Computed values

We ran DFT (PBEsol) on Sc3S2 [R-3m] (-1.2% uniaxial strain along [0001]) and found that its computed VBM–CBM gap is 0.00 eV.
We ran SevenNet-l3i5 (machine-learned potential) on Ba4Pd3PtTe4 [C2] and found that its polycrystalline transverse sound velocity is 1.667 km s⁻¹ and its elastic Debye temperature θ_D is 178.9 K.
We ran SevenNet-l3i5 (machine-learned potential) on AlAsB3N3 [Pm] and found that its mean atomic volume is 10.6 Å^3/atom.
When GeSi3 [Fmm2] is calculated with DFT (PBEsol), the G_H is 43.52 GPa, the aggregate Young's modulus Y (VRH) is 110.5 GPa, the ν_H is 0.269, the empirically estimated Vickers hardness is 6.572 GPa, the longitudinal wave speed c_L in a polycrystal is 6.794 km s⁻¹ and the polycrystalline transverse sound velocity is 3.818 km s⁻¹.
We ran DFT (r2SCAN) on GeLu2MgO6 [R3] (+1.2% biaxial strain in the (0001) plane) and found that its cell parameter a is 5.393 Å, its cell length c is 13.38 Å, its density is 8.025 g cm⁻³, its mean distance to the closest neighbouring atom is 1.982 Å, its minimum first-shell coordination distance d_min of O is 1.889 Å and its maximum first-shell bond length around oxygen is 2.314 Å.
We ran DFT (PBEsol) on SiSn [P-6m2] and found that its mean atomic volume is 26.8 Å^3/atom.
We ran DFT (PBEsol) on Rb2CdZnP2 [P-6m2] and found that its minimum optical phonon frequency ω_min at the Γ point (imaginary modes negative) is 49.36 cm-1, its lattice thermal conductivity (κ_xx + κ_yy + κ_zz)/3 at 300 K is 1.060 W m⁻¹ K⁻¹, its lattice contribution to the thermal conductivity normal to the c axis at 300 K is 1.344 W m⁻¹ K⁻¹, its lattice thermal conductivity in the c direction at 300 K is 0.493 W m⁻¹ K⁻¹ and its isotopically pure lattice thermal conductivity κ_pure at 300 K, averaged over x, y and z is 1.066 W m⁻¹ K⁻¹.
When ScY4Zn6Zr [C2/m] is calculated with DFT (r2SCAN), the density is 5.777 g cm⁻³, the mean distance to the closest neighbouring atom is 2.952 Å, the cell parameter a is 14.81 Å, the lattice parameter b is 4.912 Å, the cell length c is 8.545 Å and the cell angle beta (conventional cell) is 125.2 degrees.